Computed values

According to DFT (r2SCAN), Bi2CuSbS5 (space group Cmc21) has a bulk/shear modulus ratio of 1.93, a longitudinal speed of sound of 3.08 km/s, a transverse acoustic velocity of 1.70 km/s, a mean sound speed of 1.90 km/s, a θ_Debye of 197 K and a lower limit of lattice thermal conductivity of 0.44 W/(m K).
At the DFT (r2SCAN) level, ScPdAu6 (space group C2/m) (remark: metallic, and in good metals electrons carry most of the heat) shows a bulk/shear modulus ratio of 4.93, a longitudinal speed of sound of 3.43 km/s, a transverse acoustic velocity of 1.37 km/s, a mean sound speed of 1.55 km/s, a θ_Debye of 179 K and a lower limit of lattice thermal conductivity of 0.51 W/(m K).
According to r²SCAN+U, MnO(SeO4) (space group C2/c) has a bulk/shear modulus ratio of 1.67, a longitudinal speed of sound of 5.94 km/s, a transverse acoustic velocity of 3.43 km/s, a mean sound speed of 3.81 km/s, a θ_Debye of 495 K and a lower limit of lattice thermal conductivity of 1.4 W/(m K).
According to DFT (r2SCAN), Mo2CrIr5 (space group Amm2) (remark: metallic, and in good metals electrons carry most of the heat) has a bulk/shear modulus ratio of 1.72, a longitudinal speed of sound of 5.67 km/s, a transverse acoustic velocity of 3.24 km/s, a mean sound speed of 3.60 km/s, a θ_Debye of 443 K and a lower limit of lattice thermal conductivity of 1.2 W/(m K).
At the DFT (r2SCAN) level, SrAg4Ge2 (space group Cmmm) (remark: metallic, and in good metals electrons carry most of the heat) shows a bulk/shear modulus ratio of 2.47, a longitudinal speed of sound of 3.82 km/s, a transverse acoustic velocity of 1.96 km/s, a mean sound speed of 2.20 km/s, a θ_Debye of 239 K and a lower limit of lattice thermal conductivity of 0.58 W/(m K).
According to DFT (r2SCAN), Ce(IO3)2F2 (space group Pna21) has a bulk/shear modulus ratio of 2.89, a longitudinal speed of sound of 3.63 km/s, a transverse acoustic velocity of 1.76 km/s, a mean sound speed of 1.98 km/s, a θ_Debye of 238 K and a lower limit of lattice thermal conductivity of 0.65 W/(m K).
According to DFT (r2SCAN), Cr4ZnC2P (space group P-6m2) (remark: metallic, and in good metals electrons carry most of the heat) has a bulk/shear modulus ratio of 1.72, a longitudinal speed of sound of 6.06 km/s, a transverse acoustic velocity of 3.46 km/s, a mean sound speed of 3.85 km/s, a θ_Debye of 507 K and a lower limit of lattice thermal conductivity of 1.4 W/(m K).
According to DFT (r2SCAN), Sc2Cu2Al (space group P4/mbm) (remark: metallic, and in good metals electrons carry most of the heat) has a bulk/shear modulus ratio of 2.31, a longitudinal speed of sound of 5.71 km/s, a transverse acoustic velocity of 2.99 km/s, a mean sound speed of 3.34 km/s, a θ_Debye of 388 K and a lower limit of lattice thermal conductivity of 0.98 W/(m K).
At the DFT (r2SCAN) level, Ta4Mo3Pt (space group Pmmm) (remark: metallic, and in good metals electrons carry most of the heat) shows a bulk/shear modulus ratio of 2.51, a longitudinal speed of sound of 5.01 km/s, a transverse acoustic velocity of 2.56 km/s, a mean sound speed of 2.86 km/s, a θ_Debye of 334 K and a lower limit of lattice thermal conductivity of 0.86 W/(m K).
According to DFT (r2SCAN), MgCo2RhC (space group P4/mmm) (remark: metallic, and in good metals electrons carry most of the heat) has a bulk/shear modulus ratio of 1.85, a longitudinal speed of sound of 6.37 km/s, a transverse acoustic velocity of 3.57 km/s, a mean sound speed of 3.97 km/s, a θ_Debye of 521 K and a lower limit of lattice thermal conductivity of 1.5 W/(m K).
According to DFT (r2SCAN), BaMgSi (space group Pnma) has a bulk/shear modulus ratio of 1.54, a longitudinal speed of sound of 4.13 km/s, a transverse acoustic velocity of 2.43 km/s, a mean sound speed of 2.70 km/s, a θ_Debye of 265 K and a lower limit of lattice thermal conductivity of 0.54 W/(m K).
According to r²SCAN+rVV10, RbVSe2 (space group Fddd) has a bulk/shear modulus ratio of 2.14, a longitudinal speed of sound of 2.74 km/s, a transverse acoustic velocity of 1.47 km/s, a mean sound speed of 1.64 km/s, a θ_Debye of 157 K and a lower limit of lattice thermal conductivity of 0.33 W/(m K).
According to DFT (r2SCAN), Sm3Re2O9 (space group P-1) has a bulk/shear modulus ratio of 2.30, a longitudinal speed of sound of 5.19 km/s, a transverse acoustic velocity of 2.73 km/s, a mean sound speed of 3.05 km/s, a θ_Debye of 386 K and a lower limit of lattice thermal conductivity of 1.1 W/(m K).
According to DFT (r2SCAN), EuAuIn (space group Pnma) (remark: metallic, and in good metals electrons carry most of the heat) has a bulk/shear modulus ratio of 3.01, a longitudinal speed of sound of 2.98 km/s, a transverse acoustic velocity of 1.43 km/s, a mean sound speed of 1.61 km/s, a θ_Debye of 164 K and a lower limit of lattice thermal conductivity of 0.38 W/(m K).
At the DFT (r2SCAN) level, La8FeNi2 (space group C2/m) (remark: metallic, and in good metals electrons carry most of the heat) shows a bulk/shear modulus ratio of 2.35, a longitudinal speed of sound of 2.55 km/s, a transverse acoustic velocity of 1.33 km/s, a mean sound speed of 1.49 km/s, a θ_Debye of 140 K and a lower limit of lattice thermal conductivity of 0.29 W/(m K).
According to r²SCAN+rVV10, Mn2Ga2S5 (space group P-3m1) has a bulk/shear modulus ratio of 1.85, a longitudinal speed of sound of 4.61 km/s, a transverse acoustic velocity of 2.58 km/s, a mean sound speed of 2.88 km/s, a θ_Debye of 317 K and a lower limit of lattice thermal conductivity of 0.74 W/(m K).
According to DFT (r2SCAN), BaSnTeO6 (space group P312) has a bulk/shear modulus ratio of 2.27, a longitudinal speed of sound of 5.18 km/s, a transverse acoustic velocity of 2.73 km/s, a mean sound speed of 3.05 km/s, a θ_Debye of 361 K and a lower limit of lattice thermal conductivity of 0.93 W/(m K).
According to DFT (r2SCAN), Sc4ZrAg3 (space group P4/mmm) (remark: metallic, and in good metals electrons carry most of the heat) has a bulk/shear modulus ratio of 3.33, a longitudinal speed of sound of 4.23 km/s, a transverse acoustic velocity of 1.96 km/s, a mean sound speed of 2.21 km/s, a θ_Debye of 238 K and a lower limit of lattice thermal conductivity of 0.60 W/(m K).
According to DFT (r2SCAN), HfZr3Si2 (space group Fmm2) (remark: metallic, and in good metals electrons carry most of the heat) has a bulk/shear modulus ratio of 1.37, a longitudinal speed of sound of 6.05 km/s, a transverse acoustic velocity of 3.68 km/s, a mean sound speed of 4.07 km/s, a θ_Debye of 452 K and a lower limit of lattice thermal conductivity of 1.0 W/(m K).
According to r²SCAN+U, Ni3Fe(PO4)4 (space group Pm) has a bulk/shear modulus ratio of 1.15, a longitudinal speed of sound of 5.95 km/s, a transverse acoustic velocity of 3.77 km/s, a mean sound speed of 4.15 km/s, a θ_Debye of 559 K and a lower limit of lattice thermal conductivity of 1.5 W/(m K).
At the DFT (r2SCAN) level, Sr3Ca12Y (space group P4/mmm) (remark: metallic, and in good metals electrons carry most of the heat) shows a bulk/shear modulus ratio of 2.14, a longitudinal speed of sound of 3.81 km/s, a transverse acoustic velocity of 2.04 km/s, a mean sound speed of 2.28 km/s, a θ_Debye of 191 K and a lower limit of lattice thermal conductivity of 0.35 W/(m K).
At the DFT (r2SCAN) level, CaLaPt2As2 (space group P-3m1) (remark: metallic, and in good metals electrons carry most of the heat) shows a bulk/shear modulus ratio of 2.40, a longitudinal speed of sound of 4.05 km/s, a transverse acoustic velocity of 2.09 km/s, a mean sound speed of 2.34 km/s, a θ_Debye of 249 K and a lower limit of lattice thermal conductivity of 0.58 W/(m K).
At the DFT (r2SCAN) level, BeAl2Se4 (space group I-4) shows a bulk/shear modulus ratio of 1.54, a longitudinal speed of sound of 4.89 km/s, a transverse acoustic velocity of 2.88 km/s, a mean sound speed of 3.20 km/s, a θ_Debye of 337 K and a lower limit of lattice thermal conductivity of 0.75 W/(m K).
At the DFT (r2SCAN) level, TaZnAl (space group Amm2) (remark: metallic, and in good metals electrons carry most of the heat) shows a bulk/shear modulus ratio of 1.43, a longitudinal speed of sound of 5.67 km/s, a transverse acoustic velocity of 3.41 km/s, a mean sound speed of 3.78 km/s, a θ_Debye of 456 K and a lower limit of lattice thermal conductivity of 1.1 W/(m K).